Calculated properties

r²SCAN+U run on tetragonal LaMnO4 (I41/amd), temp. 300 K finished: frequency below which heat is carried in 100 nm grains (50%) = 69 cm-1, frequency below which heat is carried in 100 nm grains (90%) = 173 cm-1
HSE06 + SOC run on tetragonal KNa2BN2 (I4/mmm), p-type transport finished: highest power factor over relaxation time (300 K) = 30 ×10¹⁰ W/(m K² s), highest power factor over relaxation time (600 K) = 48 ×10¹⁰ W/(m K² s), highest power factor over relaxation time (900 K) = 54 ×10¹⁰ W/(m K² s)
r²SCAN run on Zn3BeSe4 (P-43m) finished: mean on site force constant (Zn) = 105 N/m, mean on site force constant (Be) = 99 N/m, mean on site force constant (Se) = 147 N/m
r²SCAN run on C15 YIr2 finished: superconducting temperature at other mu star (0.10) = 0.20 K, superconducting temperature at other mu star (0.16) = 0.00 K
HSE06 run on tetragonal Ba4In2Te2Se5 (P4/mbm) finished: electronic permittivity = 6.14, refractive index = 2.48, birefringence = 0.139, reflectance below the gap = 0.180, electronic polarisability = 63.3 Å³ per formula unit
r²SCAN run on orthorhombic IrSe2 (Pnma) finished: static dielectric constant = 19.7
r²SCAN and r²SCAN+rVV10 run on anti-CdCl2-type Cs2O (R-3m) finished: highest polar longitudinal frequency = 340 cm-1
r²SCAN+U and HSE06 run on rutile-type NiF2 finished: static dielectric constant = 4.9